[DFT (PBEsol)] Zn3NCl2I in Pm: softest optical mode frequency at q = 0 (negative if unstable) = 56.10 cm-1, average electronic part of the relative permittivity = 4.768, static refractive index n(0) averaged over directions = 2.184
[r2SCAN+SOC] Pb3Si in Pmma: mean density of states in a window of roughly ±0.2 eV centred on EF = 0.170 states/eV per atom